{"formula": "MgTa4C5", "sg": "I4/m", "xc": "DFT (r2SCAN)", "bulk modulus B_0 [GPa]": 295}
{"formula": "TiNbMoN3", "sg": "R3", "case": "(2-1-13) surface", "xc": "DFT (r2SCAN)", "surface energy [J m⁻²]": 3.0}
{"formula": "Sc2In(AsO4)3", "sg": "Imma", "case": "(010) surface", "xc": "DFT (r2SCAN)", "ionization potential [eV]": 8.1}
{"formula": "Cs2AgNdCl6", "sg": "Fm-3m", "xc": "r2SCAN+rVV10", "shear modulus [GPa]": 11, "Young's modulus [GPa]": 28}
{"formula": "Ga2Al8As5P5", "sg": "P1", "xc": "hybrid DFT (HSE06)", "theoretical E_g (direct) [eV]": 2.59, "density [g/cm^3]": 3.39, "energy relative to competing phases [meV per atom]": 18}
{"formula": "Pd2CuAs6", "sg": "Pca21", "xc": "DFT (r2SCAN)", "shear modulus [GPa]": 53, "Young's modulus [GPa]": 137}
{"formula": "BaPbScTaO6", "sg": "R3m", "case": "(02-21) surface", "xc": "DFT (r2SCAN)", "remark": "perhaps lowered by a distortion", "surface energy [J m⁻²]": 1.2}
{"formula": "NaNdGa4Se8", "sg": "Fddd", "xc": "r2SCAN+rVV10", "remark": "4f moments left out", "net magnetic moment μ [μB/atom]": 0.0}
{"formula": "HfNi3", "sg": "Pm-3m", "case": "(110) surface, spin-unpolarized", "xc": "DFT (r2SCAN)", "surface energy [J m⁻²]": 2.5}
{"formula": "BaAu", "sg": "Cmcm", "xc": "DFT (r2SCAN)", "density [g/cm^3]": 8.23, "energy relative to competing phases [meV per atom]": -28, "E_coh [eV per atom]": 3.50, "D(E_F) [per eV per atom]": 0.74}
{"formula": "Lu3TaO7", "sg": "P21/c", "xc": "DFT (r2SCAN)", "density [g/cm^3]": 9.72, "energy relative to competing phases [meV per atom]": 4, "E_coh [eV per atom]": 7.39}
{"formula": "kyanite (Al2SiO5)", "sg": "P-1", "case": "interstitial Cu", "xc": "r2SCAN, against HSE06's band edges", "donor ionization energy [eV]": 1.15, "acceptor transition level relative to the valence band maximum [eV]": 6.55, "energy separation between the deepest defect level and the nearest band edge [eV]": 2.64}